Simulation summary

[r2SCAN] Cu substituting for Si at the Σ5 (310)[001] symmetric tilt grain boundary in fluorite NiSi2, substituting on the most compressed Si site, one solute atom per 0.92 nm² (remark: not checked against measurements): E_seg vs. substitutional solute in bulk NiSi2 (E_seg < 0: segregation favored) = 0.74 eV